First-principles data

At the r²SCAN+rVV10 level, Li2ZnGeTe4 (I-42m) shows a shear modulus of elasticity of 13 GPa and a tensile modulus of 35 GPa.